DFT-HSE06 gives stannite Cu2CdSiTe4 in I-42m, tetragonal a computed energy gap of 1.3 eV.

DFT-r2SCAN gives GdPdZn in Pnma a V/N of 20 Å^3/atom.

DFT-r2SCAN gives coesite (SiO2) a total magnetic moment per atom of 0.0 μB per atom.

DFT-r2SCAN predicts that LiSrAs in Pnma, orthorhombic has a total magnetic moment per atom of 0.0 μB per atom.

DFT-HSE06 gives Sc4SiN3 in P63/mmc, hexagonal a total magnetic moment per atom of 0.0 μB per atom.

anisotropic Eliashberg theory in r²SCAN gives CuAl2-type Zr2Ni an anisotropic Eliashberg T_c (r2SCAN) of 4.6 K. In the lab, Zr2Ni (I4/mcm) shows a superconducting temperature of 1.52 K.

DFT-r2SCAN gives the (10-10) surface of Mg15Si in P-6m2 a specific surface energy of 0.7 J/m2.

r²SCAN+U gives MgFe2Cr3O8 in R3m, rhombohedral a computed minimum direct energy gap of 1.52 eV.